formula & space group & case & theory & remark & result & experimental value \\
\hline
InN & F-43m & -3% biaxial strain in the (001) plane & DFT (r2SCAN) & - & calculated electronic band gap 0.0 eV & unstrained InN (zincblende, F-43m): band gap = 0.61 eV (direct) \\
ZrTi$_2$N$_3$ & C2/m, no. 12 & biaxially strained by -1.2% in the (010) plane & CHGNet 0.3.0 (machine-learned potential) & - & cell volume per atom 10 Å³/atom & - \\
CdSbAlS$_4$ & I-4, no. 82 & - & DFT-PBEsol & - & hole effective mass (harmonic mean over directions) 0.759 mₑ & - \\
K$_3$ScCl$_6$ & Fm-3m, no. 225 & - & SCAN & - & cell volume per atom 31 Å³/atom & - \\
Ga$_2$Al$_4$As$_3$Sb$_3$ & Cm, no. 8 & +1.5% biaxial strain in (100), no Poisson relaxation & DFT-PBEsol & - & average distance from each atom to its closest neighbor 2.530 Å; shortest Sb–X distance (X in the first shell) 2.629 Å; maximum distance from Sb to its first-shell neighbors 2.701 Å & - \\
LaYAu$_2$Bi$_4$ & P4mm, no. 99 & uniaxial strain ε = -1% along [100] & DFT-PBEsol & - & N(E) within ~0.2 eV of E$_F$ 0.398 states/eV per atom; total energy per atom referenced to zero strain 0.342 meV/atom; axial stress under uniaxial loading (tensile positive) -0.519 GPa & - \\
CoVSi$_4$ & R-3m, no. 166 & - & DFT-PBEsol & - & N(E) within ~0.4 eV of E$_F$ 0.462 states/eV per atom & - \\
tantalum hemihydride (Ta$_2$H) & C2/m, no. 12 & - & SevenNet-l3i5 (machine-learned potential) & - & cell volume per atom 13 Å³/atom & - \\
Mg$_2$Zn$_2$SSe$_3$ & P3m1, no. 156 & biaxially strained by -0.5% in the (0001) plane & PET-MAD-S 1.6 (machine-learned potential) & - & total energy per atom referenced to zero strain 0.397 meV/atom; mean biaxial stress (tension positive) -0.543 GPa & - \\
CoVAsO$_6$ & Cc, no. 9 & - & hybrid DFT (HSE06) & - & total magnetic moment per atom 0.3 Bohr magnetons per atom & - \\
FeIrMn2 & Fm-3m & +1% uniaxial strain along [001] & MS2 & - & total magnetic moment per atom 1.8 Bohr magnetons per atom & - \\
SrHfC$_4$ & C2/m, no. 12 & - & RPBE & doubtful: it includes the strain energy of another functional's geometry & formation energy per atom 0.0 eV per atom & - \\
Pb$_2$SeTe & P-4m2, no. 115 & - & MACE-MPA-0 (machine-learned potential) & without LO-TO splitting & highest optical phonon frequency at Γ 117 cm^-1 & - \\
La3Y3TaNbO14 & P1 & -1.6% biaxial strain in the (001) plane & DFT-PBEsol & - & cell volume per atom 13 Å³/atom & - \\
Ga$_2$InBN$_4$ & Pm, no. 6 & - & DFT (r2SCAN) & - & average electron effective mass 0.20 mₑ & - \\
beta1-Cu$_3$Al & Fm-3m, no. 225 & - & SevenNet-0 (machine-learned potential) & - & formation energy per atom -0.2 eV per atom & Cu3Al (phase not stated): formation enthalpy = -16.8 kcal/mol (298 K) \\
strontium zirconium trioxide (SrZrO$_3$) & I4/mcm, no. 140 & in the SrTiO$_3$ lattice & hybrid DFT (HSE06) & - & calculated lowest direct bandgap 5.709 eV & - \\
Co$_4$HfNbSi$_4$ & Cmmm, no. 65 & +2.4% biaxial strain in (010), no Poisson relaxation & PBE+SOC & - & calculated electronic band gap 0.0 eV & - \\
Zn3CdSn2O8 & Pm & -3.6% uniaxial strain along [001], other dimensions held & DFT-PBEsol & - & calculated electronic band gap 0.9 eV & - \\
TaMoS2Te2 & P-6m2 & +1.6% uniaxial strain along [0001], other dimensions held & rev-vdW-DF2 & - & average distance from each atom to its closest neighbor 2.630 Å; shortest Te–X distance (X in the first shell) 2.813 Å; maximum distance from Te to its first-shell neighbors 2.813 Å & - \\
CaAl$_2$ZrO$_6$ & R32, no. 155 & - & DFT-PBE & - & average electron effective mass 1.81 mₑ & - \\
In2GaSb2As & Imm2 & - & DFT-PBEsol & without LO-TO splitting & highest optical phonon frequency at Γ 215 cm^-1 & - \\
beta-quartz silicon(IV) oxide & - & uniaxial strain ε = +1% along [0001] & DFT-PBE & doubtful & lowest optical-branch frequency at the BZ center (negative for an imaginary mode) -52.79 cm^-1 & - \\
ZrWS$_4$ & P-6m2, no. 187 & biaxially strained by -2% in the (0001) plane & PBE+D3(BJ) & - & cell volume per atom 19 Å³/atom & - \\